We ran spin-polarised G0W0@HSE06 (with r²SCAN+U's spin-orbit coupling added) on manganese tellurite in Pnma (start: HSE06) and found that its band gap by G0W0 from HSE06 with spin-orbit coupling is 4.86 eV, its splitting of the conduction edge between the spins by G0W0 from HSE06 with spin-orbit coupling is 0.00 eV and its margin from the conduction edge up to the lowest empty d level by G0W0 from HSE06 with spin-orbit coupling is 1.80 eV.

We ran spin-polarised G0W0@HSE06 (with r²SCAN+U's spin-orbit coupling added) on B2 Fe1 O6 V1 in R-3 (start: HSE06) and found that its band gap by G0W0 from HSE06 with spin-orbit coupling is 3.12 eV, its splitting of the conduction edge between the spins by G0W0 from HSE06 with spin-orbit coupling is 1.94 eV and its margin from the conduction edge up to the lowest empty d level by G0W0 from HSE06 with spin-orbit coupling is 0.00 eV.